First-principles data

| compound | space group | system | theory | remark | result |
|---|---|---|---|---|---|
| Ge1 Pd5 Sc6(0 1 1) slab | Immm | terminated by Sc over Ge | r²SCAN | - | electron work function 3.30 eV |
| Pb2ZrTiO6 (lead zirconate titanate 50/50) | P4mm | (1 1 0) facet, terminated by ZrTiO4 over Pb2O2, from the bulk band edges | r²SCAN | - | ionization energy 5.29 eV |
| Cl2 In2 O5 Sb2 | P-1 | - | r2SCAN+rVV10 | - | exfoliation energy per unit area 17.1 meV Å⁻²; exfoliation energy per atom 39 meV per atom; single-layer ionization energy (IE) 6.99 eV; monolayer electron affinity χ 2.94 eV |
| Cd1 Hg1 Mg2 Se4(1 0 1) slab | I-42m | terminated by half a plane of Se over Mg, Se and Cd, from the bulk band edges | r2SCAN+rVV10 | - | E_vac − E_CBM 4.72 eV |
| Ba1 O10 Sc2 Si3 | P21/m | neutral vacancy on the Ba sublattice (V(Ba)), in the barium-rich limit | r²SCAN | - | formation energy E_f 11.16 eV |
| Ga7 Se10 | R32 | substitutional Cl on the Se site (Cl(Se)), Wyckoff 9d, x = 0.59, y = 0, z = 0 | r2SCAN+rVV10 with HSE06 band edges | further charges may be stable | (−/+) defect level above the top of the valence band 1.72 eV; (−/+) defect level below the bottom of the conduction band 0.83 eV |
| alpha-Al2O3 | R-3c | Ga on Al's site next to interstitial Cu | HSE06 | the host may rearrange around Ga_Al–Cu_i(-1); shallow levels aren't counted | lowest stable charge state -1 e |
| Cu2WS4 (copper tungsten sulfide) | P-42m | - | HSE06 | - | calculated bandgap in the monolayer limit 2.53 eV |
| Ag1 Ga1 Se1 Te1 | Cc | Ga-on-Ag antisite (Ga(Ag)) | r2SCAN+rVV10 with HSE06 band edges | further charges may be stable | E_ZPL (hole capture, initial charge 0) 0.68 eV; Franck–Condon shift for hole capture at charge 0 0.57 eV |
| CaVScO4 | P21/c | random alloy | r2SCAN+U | - | mean absolute spin magnetic moment within V atomic spheres 1.51 Bohr magnetons |
| As1 Ba1 Se3 | P21/c | H at an interstitial site (H(i)), under the most favorable growth conditions for the defect | r2SCAN+rVV10 with HSE06 band edges | - | ΔH_f (E_F = E_VBM + E_g/2) 1.37 eV |
| Ag1 Cd1 Cu1 S4 Si1(1 0 3) slab | I-4 | terminated by S over Si, from the bulk band edges | r²SCAN | - | ionization energy 5.63 eV |
| Fe(BF4)2 (ferrous fluoborate) | C2/m | (1 0 0) facet, terminated by half a plane of F over B, half a plane of F and 2 F | r2SCAN+U+rVV10 | - | magnetization integrated within the sphere around each topmost Fe atom 3.49 Bohr magnetons |
| Al4 C2 S1 Se1(1 0 1) slab | I-4 | terminated by half a plane of Se over Al, from the bulk band edges | HSE06 | - | E_vac − E_CBM 4.16 eV |
| Nb2 Se4 V1(1 0 0) slab | C2/m | terminated by half a plane of V over Se | r²SCAN | - | mean tensile surface stress (τ_11 + τ_22)/2 0.0 N/m |
| Mg1 O2 Zn1 | R-3m | substitutional Al on the Mg site (Al(Mg)) | DD-RSH-CAM | - | (0/+) defect level above the top of the valence band 6.03 eV; (0/+) defect level below the bottom of the conduction band 0.02 eV |